* As at the coincidence interface of Cu(111) with N-terminated TiN(111), substituting on the most open Cu site, one solute atom per 0.66 nm², matched at 4:3 surface cells, rotated by 30°, TiN strained by -2.4% and -2.4%: r2SCAN meta-GGA (remark: not checked against measurements; an idealized interface, with no sites tried inside the TiN) solute segregation energy, referenced to a substitutional site in bulk Cu (negative values favour segregation) 0.20 eV
* hexagonal boron nitride, nearest-neighbor V_N–Al_B pair, at the measured lattice, charge 0, spin 1/2, about C2 symmetry, nucleus: B with 2 N at 1.43 Å, with the most spin, mean of 2 alike: r2SCAN on HSE06 geometries boron-11 quadrupole coupling constant (QCC) 3.73 MHz, atomic spin population (Voronoi partitioning) 0.339 electrons
* aqueous cleavage of the Si-O bond of Si(CH=CH2)(CH3)2-OSiH3 (a cluster model of a silylated oxide or low-k film) by H3PO4, reactants plus 3 explicit H2O, etchant conc. 1 M, direct non-adduct route: LC-ωPBE-D3(BJ)/SMD//B3LYP-D4 (remark: this method missed its lab check) overall free-energy barrier ΔG‡ (25 °C, largest climb from the reactants or any earlier minimum) 94.8 kJ mol⁻¹, decadic logarithm of the Eyring–Polanyi rate per bond in s⁻¹ at 25 °C with etchant at 1 mol dm⁻³ -3.8
* a free-standing (110) film of 6 cation layers cut from rutile (P42/mnm) SnO2, 2×1 cell, bare, doped with 1 Ge for Sn per 43 Å² cell, dopants in the outermost cation layer: r2SCAN+rVV10 (remark: not checked against measurements) average effective coordination number of Ge 4.9, average length of the bonds formed by germanium 1.898 Å, average Bader charge of Ge 2.43 e, avg. bond-vector change (far from dopants) 0.00 Å
* thermal Ir ALD on Ir(111) with [Ir(hfac)(CO)₂] as precursor and NH₃ as co-reactant, doses: 10 Pa for 2 s then 100 Pa for 10 s, with 5 s purges, hfac: hexafluoroacetylacetonate: a mean-field microkinetic model on RPBE//rev-vdW-DF2 (worse than guessing on published processes) (remark: this model missed its lab check; the model has no sink for the precursor's carbon, so any that stays limits growth; no growth of Ir; that may be false, as this functional puts deposition too far uphill) net Ir deposition per ALD cycle at 100 °C 0.00 atoms/nm², net Ir deposition per ALD cycle at 200 °C 0.00 atoms/nm², net Ir deposition per ALD cycle at 300 °C 0.00 atoms/nm², net Ir deposition per ALD cycle at 400 °C 0.00 atoms/nm²
* GaN(0001)-(2×2) with N_ad atoms on an otherwise H-covered surface, reaction OH* + H* → H2O(g) (recombinative desorption) at an adatom and the nearest rest atom (N-H and Ga-OH), surface supercell of 1.05 nm²: ωB97M-V//r2SCAN+rVV10 (remark: not checked against measurements; other bonds change too) energy of reaction to the separated products 3.70 eV, energy change of reaction up to the adsorbed products 0.00 eV, E_des of the gaseous product 3.70 eV
* monoclinic hafnium(IV) oxide (No. 14), nearest-neighbor Ti_Hf–Mg_Hf pair, spin-polarized, total moment 1 μB at charge state -1 and 0 μB at charge state -2: r2SCAN meta-GGA (remark: one charge is never the lowest (negative U)) generalized coordinate change ΔQ, charge states -1/-2 2.64 amu^½ Å, largest atom displacement on changing charge state, -1/-2 0.15 Å
* Ga3AlP4 (P-43m), Ag on Al's site, an ordered alloy: HSE06 hybrid DFT (remark: not converged with the cell's size; less sure for a partly filled d or f shell; a charge may not be stable) charge-state transition level (0/+) referenced to the VBM 0.01 eV, charge-state transition level (0/+) under the CBM 2.27 eV
* 4H-SiC (P63mc), Mg on Si's site next to Si on C's site, on the quasi-cubic site of C and the quasi-cubic site of Si, net spin 1 μB at charge +3 and 2 μB at charge +2: HSE06 hybrid DFT (remark: it has rearranged away from the named sites; one charge is never the lowest (negative U); such values missed their lab check) structural relaxation energy of the q = +3 state from the atomic positions of the q = +2 state 0.49 eV, structural relaxation energy of the q = +2 state from the atomic positions of the q = +3 state 0.69 eV
* low-density amorphous InGaZnO₄ (4.75 g/cm³), O atom (bonded to 2 In and 1 Ga; 2.82 Å from the defect) at an O vacancy holding one H (charge -1; as H on metal; the missing O was bonded to 3 In; nearest metals In at 1.7 Å, In at 1.7 Å, In at 2.2 Å, Zn at 3.1 Å and Zn at 3.3 Å): r2SCAN meta-GGA (remark: such values missed their lab check; a learned potential made the glass; it may ionize in a larger cell; metals trap two of the electrons, and in HSE06 such forms are almost never as stable as charge +1) ¹⁷O NMR quadrupolar coupling parameter C_Q 2.72 MHz, EFG asymmetry parameter η 0.62
* SiC (polytype 4H, P63mc) with 7.6×10²⁰ cm⁻³ of O impurities at 1.56% occupancy of the Si sublattice, periodic array of neutral dopants, site beside 4 C (hexagonal), at the undoped r2SCAN lattice, lowest competing form, moved to the site beside 4 C (quasi-cubic), site symmetry m: r2SCAN meta-GGA (remark: not checked against measurements) energy relative to the preferred form with site symmetry m 0.01 eV, mean O nearest-neighbour bond length 2.005 Å, minimum nearest-neighbor bond length d_min of O 1.546 Å, maximum nearest-neighbor (NN) distance d_max of O 2.462 Å, displacement of the O atom from its ideal lattice site 0.46 Å, total spin moment per impurity 2 μB
* formation of Mo(OH)Cl₄F from MoOCl₄ and HF via gas-phase addition: ωB97X-D3(BJ) activation entropy ΔS‡ at 298 K and 1 bar for the singlet pathway from isolated reactants -142.3 J/(mol K), vibrational zero-point component of Δ‡H on the singlet PES referenced to the separated reactants 1.1 kJ mol⁻¹
* Si₂H₆(ads) → SiH₃SiH₂(ads) + H(ads) on Si-terminated Mo₃Si(110), CO-precovered at 3.0 nm⁻², A = 1.35 nm²: optB88-vdW//rev-vdW-DF2 (remark: not checked against measurements; an adsorbate has partly split) reaction energy with each species adsorbed separately -0.27 eV
* splitting of (CH₃)₂NNH₂* into N(CH₃)₂* and NH₂* on the (110) face of molybdenum with preadsorbed chlorine at 8.0 × 10¹⁴ cm⁻², A = 1.12 nm²: harmonic transition-state theory on RPBE//rev-vdW-DF2 (remark: the barrier may be too high, as the path starts above the reactants' lowest state; the layer rearranges into a higher form than its reference, and a lower one may exist; may be too fast, as any rise to the separated fragments isn't counted) log10 of the reactive uptake coefficient at 300 °C, excluding site blocking by the layer -24.6
* Mo(PF₃)₂ on Si-terminated Mo₅Si₃(110): optB88-vdW//rev-vdW-DF2 (remark: the same calculation in rev-vdW-DF2 missed its lab check) formation energy referenced to solid Mo and gas-phase HF, PH₃ and H₂ -4.67 eV
* a-GaZnO (Ga:Zn = 1:1), O atom (bonded to 3 Ga; 2.80 Å from the defect) at an O vacancy holding one H (charge +1; as H on metal; the missing O was bonded to 1 Ga and 3 Zn; nearest metals Ga at 1.9 Å, Zn at 2.1 Å, Zn at 2.7 Å, Ga at 2.8 Å and Zn at 3.1 Å): r2SCAN meta-GGA (remark: such values missed their lab check; a learned potential made the glass) ¹⁷O NMR quadrupolar coupling parameter C_Q 5.90 MHz, EFG asymmetry parameter η 0.33
* bare NiSi(010), in the setting Pnma, whose b is the shortest axis, surface Ni atom (bonded to 4 Si, and to N of the adsorbate; 0.4 Å above the adsorbate-free surface's top heavy atom) beside intact adsorbed HfCp(NMe2)3, coverage 0.44 per nm²: r2SCAN+rVV10 (remark: the thin slab distorts; the surface is metastable, as it has a lower form) minimum Ni–Si bond length 2.34 Å, largest bonded Ni–Si distance 2.39 Å, Ni–N bond length to the adsorbate 2.08 Å
* amorphous InGaZnO_x (In/Ga/Zn molar ratio 2/1/3), In atom (bonded to 6 O; 2.69 Å from the defect) at interstitial H (charge +1; as a hydroxyl; nearest metals Zn at 2.5 Å, Zn at 2.5 Å, Zn at 2.6 Å, In at 2.7 Å and In at 3.2 Å): LAK on r2SCAN geometries (remark: such values missed their lab check, which had only other elements; a learned potential made the glass; includes a lasting rearrangement of the glass) ¹¹⁵In nuclear quadrupole coupling constant (C_Q) 291 MHz
* lone Mn adatom on a suspended h-BN sheet, one layer thick, with a tetravacancy of one N and its three neighbours, its 6 edge atoms each saturated with one H, at the transition state for crossing the sheet: r2SCAN+rVV10 closest Mn–H distance 2.14 Å
* α-Ga₂O₃ (R-3c) doped with Sn on 1.56% of the Ga sites (6.5×10²⁰ cm⁻³), periodic dopants in charge state q = 0, undoped lattice parameters from r2SCAN: r2SCAN meta-GGA (remark: not checked against measurements) average linear lattice strain if the cell were allowed to relax 0.274 %, fractional change in the c lattice constant if the supercell were relaxed 0.250 %, basal-plane strain upon cell relaxation 0.286 %, ratio of linear lattice strain to dopant concentration, ε/N 4.22 Å3, calculated change in Eg due only to the lattice strain from the dopants -0.092 eV
* Zn2SnO4 (P4122) with Zr on 6.25% of the Zn sites (1.5×10²¹ cm⁻³), periodic array of neutral dopants, site beside 6 O, at the undoped r2SCAN lattice, site symmetry 2, no spin-orbit coupling: TASK on r2SCAN geometries (remark: not checked against measurements; another form is close in energy, and other methods may prefer it) M_rms·V_cell for dopant scattering of electrons (q = 0.81 Å⁻¹, states 1.69 eV from Ec) 33 eV Å³
* O-precovered Ru(0001) (0.25 ML, hcp sites, 2×2), intact adsorbed SiI4, surface coverage 0.99 nm⁻²: r2SCAN on r2SCAN+rVV10 geometries (remark: at best metastable, as a reacted form is lower) electron work function (EWF) with adsorbate 4.86 eV
* Si₃₂P₄O₇₄ supercell representing PSG with Si/P = 8, reaction P-O + CH3OH → P-OCH3 + H-O of one molecule with one P-O bond, at one 1.59 Å bond between the attacked P (bonded to 4 O) and the leaving O (bonded to 1 P and 1 Si, bond angle 136°), selected for its low transition state: PBE0-D3(BJ) on r2SCAN+rVV10 geometries (remark: the glass is a bond-switching model) calculated electronic gap of the cell at k = 0 before the gas molecule enters 7.93 eV, calculated supercell band gap at Γ with the unreacted molecule nearby 6.52 eV, calculated zone-center band gap of the reacted supercell 7.89 eV
* tungsten monocarbide (No. 187), In diffusing by the vacancy mechanism, on the W sublattice, in a pair with one W vacancy: r2SCAN meta-GGA (remark: this method missed its lab check) activation energy of diffusion at a fixed vacancy concentration 3.28 eV